r2SCAN+U shifted to the HSE06 gap run on MgMnV2O6 (Cm, no. 8) finished: calculated absorption onset energy minus bandgap = 0.01 eV, threshold energy for direct absorption of 10 per micrometer = 2.52 eV, linear absorption coefficient (direct transitions, 589 nm) = 0.00 per μm, ideal PCE at 0.5 μm absorber thickness (direct transitions only) = 12.5 %
r2SCAN+U run on CaCo2F6 (P-31m, no. 162) finished: elastic constant C11 = 133 GPa, elastic constant C12 = 74.4 GPa, elastic constant C13 = 68.5 GPa, elastic constant C33 = 86.9 GPa, elastic constant C44 = 46.0 GPa, elastic constant C15 = 8.2 GPa
r²SCAN run on YHfPd2 (R-3m, no. 166) finished: Y-4d N(E_F) per eV per Y atom = 0.78, Hf-5d N(E_F) per eV per Hf atom = 1.12, Pd-4d N(E_F) per eV per Pd atom = 0.16
r2SCAN+rVV10 run on La4BiAs2P (P2/m) finished: wavelength at the reflectance minimum = 540 nm, reflectance at the dip = 30 %
HSE run on BiIrO4 (C2/c) finished: conduction-band effective mass along the lightest axis = 0.78 mₑ, electron effective mass along the heaviest direction = 7.1 mₑ, electron DOS effective mass = 2.6 mₑ, effective density of states for electrons at T = 300 K = 1.1e+20 cm^-3, hole eff. mass = 0.97 mₑ, hole effective mass along the lightest direction = 0.63 mₑ
r²SCAN run on Ga2Al2Sn (P4/mbm, no. 127) finished: color coordinate L* = 97, a* coordinate in CIELAB color space = 0.00, b* coordinate in CIELAB colour space = 1, C* = 1
r²SCAN run on Na4Ru(NO2)6·H2O (C2/c) finished: electron effective mass at 19° from the normal to the ab plane = 3.0 mₑ, m_e*[010] = 5.2 mₑ, electron effective mass at 19° from the a axis = 6.8 mₑ
r²SCAN run on Co2NbSn (Fm-3m) finished: absorption cross section per unit volume of a small sphere in water from 400 to 700 nm = 6.8 μm²/μm³, absorption cross section per unit volume of a small sphere in water from 700 to 1350 nm = 2.5 μm²/μm³
r2SCAN+rVV10 run on RbErZnTe3 (Cmcm) finished: bulk modulus = 24 GPa
r²SCAN run on Pd2Pt3Ge2 (C2/m) finished: plasma energy ħω_p = 4.93 eV, root mean square (RMS) electron velocity on the Fermi surface = 6.41 ×10⁵ m/s, bulk resistivity × electron mean free path = 13.3 ×10⁻¹⁶ Ω m², minimum unscreened plasma frequency = 4.29 eV, maximum plasma frequency = 5.58 eV, ρλ along the most favorable axis = 10.2 ×10⁻¹⁶ Ω m²
r2SCAN+U shifted to the HSE06 gap run on AcFe3(BO3)4 (R32, no. 155) finished: n(E ⊥ c) at 589 nm = 2.01, refractive index n in the crystallographic c direction at λ = 589 nm = 1.92
r²SCAN run on SrCu2GaAl2 (Cmcm, no. 63) finished: average imaginary part of the interband relative permittivity (800–2500 nm) = 29
r2SCAN+rVV10 run on C7H14ClNS2Sn (P-1) finished: average QTAIM charge of N = -1.26 e, average QTAIM charge of H = 0.04 e, average QTAIM charge of Sn = 1.71 e, average QTAIM charge of C = 0.00 e, average QTAIM charge of S = -0.20 e, average QTAIM charge of Cl = -0.69 e
r²SCAN run on Ag3RhF8 (C222, no. 21) finished: mean Ag Bader volume = 18.8 Å³, mean Rh Bader volume = 11.2 Å³, mean F Bader volume = 14.8 Å³
r²SCAN run on NiIr2Pt (I-4m2, no. 119) finished: average QTAIM charge of Ni = 0.40 e, average QTAIM charge of Ir = -0.05 e, average QTAIM charge of Pt = -0.29 e
r²SCAN run on LaNiHf2N4 (Cmcm, no. 63) finished: on-site magnetic moment m_Ni = 0.71 μ_B
r²SCAN run on Sr3Ca2Ag4 (C2/m, no. 12) finished: interband contribution to ε_2 at 0.5 eV = 75, interband contribution to ε_2 at 0.75 eV = 41, interband contribution to ε_2 at 1 eV = 28, interband contribution to ε_2 at 1.25 eV = 17, interband contribution to ε_2 at 1.5 eV = 13, interband contribution to ε_2 at 2 eV = 7.1
r²SCAN run on ordered ScAs0.25P0.75 (Cmmm, no. 65) finished: interband contribution to ε_2 at 3 eV = 11, interband contribution to ε_2 at 5 eV = 11
r²SCAN run on MgRh3B (P6_3/mmc, no. 194) finished: hyperbolic window width = 0.00 eV, average imaginary part of the interband relative permittivity (800–2500 nm) = 41
r²SCAN run on zinc hexafluorostannate (ZnSnF6) (P-31c, no. 163) finished: slope of E_g versus pressure = 4.4 meV/GPa, calculated band-gap deformation potential dE_g/d ln V = -0.16 eV, calculated direct-gap volume deformation potential a_V = -0.16 eV, inverse volume compressibility = 36.1 GPa
r²SCAN run on BaMg4Ag2 (P4_2/mnm, no. 136) finished: mean Ba Bader volume = 29.3 Å³, mean Mg Bader volume = 12.3 Å³, mean Ag Bader volume = 48.0 Å³
r²SCAN run on Na2Hg(SO4)2 (C2/c, no. 15) finished: minimum S–O interatomic distance = 1.47 Å, minimum Hg–O interatomic distance = 2.28 Å, minimum Na–O interatomic distance = 2.35 Å
r²SCAN run on Y2Cu6Zn (P-3m1) finished: average QTAIM charge of Y = 1.67 e, average QTAIM charge of Cu = -0.49 e, average QTAIM charge of Zn = -0.39 e
r2SCAN+rVV10 run on C20H18FeO (P21) finished: calculated smallest direct gap = 2.65 eV
r²SCAN run on Zr3Cu2Si4 (C2/m, no. 12) finished: G = 85.0 GPa, E-modulus = 214 GPa, Poisson coefficient = 0.26, ρ = 6.01 g/cm3, inverse volume compressibility = 149 GPa, universal elastic anisotropy (A_U) = 0.28
r²SCAN run on AlF3 (Im-3) finished: elastic constant C11 = 184 GPa, elastic constant C12 = -10.2 GPa, elastic constant C44 = 57.1 GPa
r²SCAN run on Ca2AgGe (P4/mmm) finished: average QTAIM charge of Ca = 1.34 e, average QTAIM charge of Ag = -1.14 e, average QTAIM charge of Ge = -1.54 e
r²SCAN run on K2TlAlO4 (I-4, no. 82) finished: ΔE_hull = 75 meV atom⁻¹, E_coh = 4.26 eV atom⁻¹, ρ = 4.71 g/cm3, ΔE_f with SOC = -1.915 eV atom⁻¹
r²SCAN run on ThMn12 (I-4m2, no. 119) finished: Mn–Mn nearest-neighbor distance = 2.52 Å, minimum Th–Mn interatomic distance = 3.18 Å
HSE run on LiPuCl6 (P-31m, no. 162) finished: calculated smallest direct gap = 2.15 eV
r2SCAN+U+rVV10 run on Rb3MnCl7 (P4/mbm, no. 127) finished: m* of holes parallel to the (001) plane = 7.3 mₑ, hole effective mass along [001] = 11 mₑ
HSE run on KBa3IrO6 (R-3c, no. 167) finished: largest sphere-integrated Ir moment magnitude = 0.89 μ_B, largest sphere-integrated O moment magnitude = 0.19 μ_B